First-principles data

Within r2SCAN, Ti8C4O3 [R-3m, rhombohedral] is found to have a bulk modulus of 218 GPa. Within r²SCAN+rVV10, RbHgSb [P63/mmc] is found to have a bulk modulus of 26 GPa.